A surface Ni atom (bonded to 6 Al and 4 Ni, and to Al of the adsorbate; 0.2 Å below the adsorbate-free surface's top heavy atom) beside intact adsorbed AlMe2Cl on clean (110)-oriented NiAl surface (adsorbate coverage of 1.08 per nm²) was studied in r2SCAN on r2SCAN+rVV10 geometries, where its Bader atomic charge q(Ni) in the electronic ground state equals -2.23 e and its QTAIM charge of Ni in the presence of the core hole, including the hole's charge equals -1.45 e.